Computed values

Q: What does PBEsol give for MnSn2TaO8 (Imm2) (remark: doubtful: the cell isn't fully relaxed)?
A: The magnetic moment is 0.33 μB per atom.

Q: What does LDA+U give for Cs3CrO8 (I-42m)?
A: The magnetic moment is 0.08 μB per atom.

Q: What does LDA (VWN) give for B2 TiAu (Pm-3m) (at 2.5 GPa) (remark: doubtful)?
A: The magnetic moment is 0.03 μB per atom.

Q: What does WC give for PuGa (I4/mmm)?
A: The magnetic moment is 2.71 μB per atom.

Task: estimate the r²SCAN+rVV10 result for VSn3Se8 (P2/m).
Answer: magnetic moment 0.09 μB per atom

Q: What does r²SCAN give for ZrV2O6 (Cm) (parallel spin alignment)?
A: The magnetic moment is 0.22 μB per atom.

Task: estimate the PBEsol result for ErNiAs (F-43m).
Answer: magnetic moment 0.97 μB per atom

Task: estimate the r²SCAN result for CoNi2Sn (P4/mmm).
Answer: magnetic moment 0.32 μB per atom

Q: What does HSE06 give for PdFe8Pt3 (P2/m)?
A: The magnetic moment is 2.27 μB per atom.

Q: What does BLYP give for Mn2IrNi3Ga2 (P-4m2)?
A: The magnetic moment is 1.01 μB per atom.

Q: What does r²SCAN give for Rb3NiO2 (P42/mnm) (+2.25% [110] uniaxial strain, lateral dimensions fixed)?
A: The magnetic moment is 0.17 μB per atom.

Task: estimate the DD-RSH-CAM result for InSnCrF6 (P3).
Answer: magnetic moment 0.33 μB per atom

Task: estimate the HSE06 result for Sr2NiTeO6 (I4/m) (remark: not the ground state).
Answer: magnetic moment 0.20 μB per atom

Q: What does PBEsol give for FePdB2 (Imma) (constrained to the FeNiB2 lattice)?
A: The magnetic moment is 0.16 μB per atom.

Q: What does v2-sregTM give for B2 NiMn (Pm-3m) (+1% uniaxial strain along [001])?
A: The magnetic moment is 2.23 μB per atom.

Q: What does PBEsol give for ReRu2Sb (Fm-3m) (constrained to the MnRu2Sb lattice)?
A: The magnetic moment is 0.62 μB per atom.